Formula & Space group & Functional & Result \\
\hline
Ni6MoTi & Pmm2, No. 25 & DFT-r2SCAN & minimum Ni–Ni interatomic distance 2.47 angstrom; dNN(Mo–Ni) 2.50 angstrom; dNN(Ti–Ni) 2.50 angstrom \\
NiI3 & R-3, No. 148 & r2SCAN+U+rVV10 & dNN(Ni–I) 2.70 angstrom \\
Cs4CuAuAs2 & C2/m & r2SCAN+rVV10 & dNN(Cu–As) 2.32 angstrom; dNN(Au–As) 2.50 angstrom; dNN(Cs–Au) 3.62 angstrom \\
Rb2MoI5Br & Fmm2 & r2SCAN+U+rVV10 & dNN(Mo–Br) 2.55 angstrom; dNN(Mo–I) 2.79 angstrom; dNN(Rb–I) 3.77 angstrom \\
AlZnPt2Sr2 & Ibam, No. 72 & DFT-r2SCAN & dNN(Pt–Al) 2.52 angstrom; dNN(Pt–Zn) 2.62 angstrom; dNN(Sr–Pt) 3.26 angstrom \\
PaAgSiO5 & C2/c, No. 15 & DFT-r2SCAN & dNN(Si–O) 1.63 angstrom; dNN(Pa–O) 2.15 angstrom; dNN(Ag–O) 2.21 angstrom \\
KFrTe4 & P4/mmm, No. 123 & r2SCAN+rVV10 & minimum Te–Te interatomic distance 3.17 angstrom; dNN(K–Te) 3.58 angstrom; dNN(Fr–Te) 3.93 angstrom \\
CuCaSrGeSi2 & Fmmm, No. 69 & DFT-r2SCAN & dNN(Cu–Si) 2.30 angstrom; dNN(Cu–Ge) 2.35 angstrom; dNN(Ca–Ge) 3.25 angstrom; dNN(Sr–Cu) 3.26 angstrom \\